Calculated properties

diamond cubic Si (space group Fd-3m), Se on Si's site next to a vacancy of Si, in its lowest form at each charge by HSE06 (remark: the spin is unsure) → relaxation volume (charge 0) -10.2 Å³, slope of the formation energy with tensile biaxial strain in the (001) plane (charge 0) 78 meV/%, slope of the formation energy with tensile strain under uniaxial stress along [110] (charge 0, minimum over orientations) 3 meV/%, slope of the formation energy with tensile strain under uniaxial stress along [110] (charge 0, maximum over orientations) 70 meV/%
zincblende zinc telluride, Ti replacing Zn, lowest-energy structure taken separately for each charge by HSE06 (remark: not checked against measurements) → relaxation volume (charge 0) 11.1 Å³, slope of the formation energy with tensile biaxial strain in the (001) plane (charge 0) -30 meV/%, slope of the formation energy with tensile strain under uniaxial stress along [110] (charge 0) -15 meV/%